DFT-r2SCAN gives Pd9HfMg2 (P4/mmm, #123) a shortest Mg–Pd bond length of 2.77 Å, a shortest Hf–Pd bond length of 2.79 Å and a shortest Pd–Pd bond length of 2.79 Å.
DFT-r2SCAN predicts that GaLa4Si3 (Pmm2, #25) has an electric field gradient (EFG) V_zz at gallium nuclei of 3.97 ×10²¹ V/m², an EFG asymmetry (Ga) of 0.93, a modulus of the gallium nuclear quadrupole coupling e²Qq/h of 16.4 MHz and a maximum gallium nuclear quadrupole resonance (NQR) frequency of 9.33 MHz.
DFT-r2SCAN gives InRh2Ta2 (I4/mmm, #139) a shortest Ta–Rh bond length of 2.67 Å and a shortest Rh–In bond length of 2.91 Å.
DFT-r2SCAN predicts that SnAgLa (P-6m2, #187) has a theoretical band gap with SOC of 0.00 eV.